crystal, symmetry, case, theory, remark, electron band mass [m0]
CdHfO3, R-3, on the lattice of CaHfO3, LDA, -, 0.41
C₂₈H₂₂O₂S₄, No. 14, external pressure of 1 GPa, HLE17, -, 3.12
LiOTl, No. 59, -, PBEsol, -, 0.43
C₂I₄O₂Pt₂, No. 15, "-2.25% biaxial strain parallel to (001), zero out-of-plane strain", rVV10, -, 1.29
C₂CaCdO₆, No. 148, same cell size and shape as CaMgC₂O₆, r2SCAN, -, 1.07
HMgRaSb, No. 156, -, r2SCAN+SOC, -, 0.29
MgN₂Zr, No. 156, -, rSCAN, -, 0.83
FrRb₂TaTe₄, No. 112, "P222 configuration, 33% heteroatomic pairs", r2SCAN, -, 0.83
C₁₆H₁₀ZnN₄O₂, No. 2, external pressure of 1 GPa, HSE06+D3(BJ), doubtful: the cell isn't fully relaxed, 6.05
AlO, Imm2, "-3% biaxial strain in the (010) plane, other dimensions held", vdW-DF2, doubtful, 0.85
Be₃MgSe₄, No. 215, ε_biax = -3% in the (001) plane, r2SCAN, -, 0.41
N₅O₂Ta₂Y₃, No. 139, external pressure of 15 GPa, PBEsol, doubtful: the gap is so narrow that the bands may be inverted, 0.08
Ag₂CuNbS₃Te, No. 9, -, optPBE-vdW, -, 1.20
Zn3CdGa2N2O4, P1, -, GLLB-SC, -, 0.19
Cs2GeCl5Br, I4mm, -, r2SCAN+D3(BJ), -, 0.69
Br₂LiO₄Sb₃, No. 38, ε_biax = +1% in the (100) plane, r2SCAN+D4+SOC, doubtful: the result may have an error that comes from the set-up or the analysis, 0.59
C₂H₆N₁₀O₂, No. 2, ε_biax = -1% in the (001) plane, optB86b-vdW, doubtful, 3.57
Cl₆GaY, No. 148, same cell size and shape as BiGaCl₆, PBEsol, -, 0.95
Be₃Hg₂Se₃Te₂, No. 8, -, r2SCAN, -, 0.15
C₂H₆Zn, No. 14, -, LDA, -, 0.65
CdMn₃O₄, No. 166, -, r2SCAN, -, 0.26
Na2PdS2, Cmc21, -, r2SCAN, -, 0.71
AgCl₆Cs₂Rh, No. 225, -, HSE06, -, 0.43
BrCs₂N₃, No. 127, -, HSEsol, -, 0.66